{"compound": "SnGeO3", "space_group": "C2/c", "method": "r2SCAN", "m_e* [m0]": 0.40}
{"compound": "SrSe4Br6", "space_group": "P-1", "method": "r²SCAN+rVV10", "m_e* [m0]": 1.20}